First-principles data

* HfZrO4 in Pc, Mg on Hf's site next to W on Hf's site, polar orthorhombic phase, Hf and Zr in alternate (001) planes, charge -1, spin 1/2, about C1 symmetry, nucleus: Zr with 7 O at 2.02 to 2.26 Å, 3.44 Å from the atom with the most spin: HSE06 (remark: not checked against measurements; the sign means little, as η is near 1) ⁹¹Zr quadrupole coupling constant C_Q -21.6 MHz, asymmetry parameter η 0.96
* monoclinic ZrO2, Pt substitutional on Zr (PtZr), charge -1, spin 1/2, about C1 symmetry, nucleus: Zr with 7 O at 1.99 to 2.32 Å, 3.97 Å from the atom with the most spin: DD-PBE0 on HSE06 geometries (remark: not checked against measurements; this charge is never the stable one) ⁹¹Zr quadrupole coupling constant C_Q -31.8 MHz